First-principles data

interstitial N2 molecule in 3:2:1 amorphous In-Ga-Zn oxide (ratio In:Ga:Zn), Fermi energy at the conduction band edge, relative to gaseous N2 / HISS (remark: a learned potential made the glass; not checked against measurements; without dispersion) / site-to-site spread (1σ) in formation energy next to voids for charge state 0 0.48 eV
an interstitial N2 molecule in amorphous InGaZnO4, Fermi level at the conduction band minimum, against N2 gas / DFT-HSE06 (remark: a learned potential made the glass; not checked against measurements; without dispersion) / site-to-site spread (1σ) in formation energy next to voids for charge state 0 0.53 eV
amorphous Ga-Zn-O (Ga:Zn = 1:5) containing one interstitial O2 molecule, Fermi energy at the conduction band edge, relative to gaseous O2 / DD-PBE0 (remark: a learned potential made the glass; not checked against measurements, and a related check on crystals missed; without dispersion) / site-to-site spread (1σ) in formation energy next to voids for charge state 0 0.33 eV / site-to-site spread (1σ) in formation energy next to voids for charge state -1 0.41 eV / site-to-site spread (1σ) in formation energy next to voids for charge state -2 0.37 eV
amorphous In-Zn-O (In:Zn = 1:2) containing one interstitial N2 molecule, Fermi energy at the conduction band edge, relative to gaseous N2 / HSE06 (relaxed in HSE06) (remark: a learned potential made the glass; not checked against measurements; without dispersion) / site-to-site spread (1σ) in formation energy next to voids for charge state 0 0.48 eV